{"compound": "amorphous SiO2 slab bearing 4.1 OH per square nanometer of surface", "system": "band of the Si-O stretch of O bonded to Hf and Si (mixed with the antisymmetric Hf-O stretch of O bonded to Hf and Si; the 2nd highest in wavenumber of 3 such; one mode per cell) at the reacting site after the step O-H* + (O)2HfCl2* → (O)3HfCl* + HCl (earlier: HfCl4 binds at O-H and loses Cl as HCl, then the grafted group loses Cl as HCl to another O-H), simulation cell of 1.5 nm²", "method": "GGA-PBEsol", "remark": "not checked against measurements; one small patch, and a learned potential made the glass; the product may have lower forms", "out-of-plane IR intensity per cell [km/mol]": 7.4}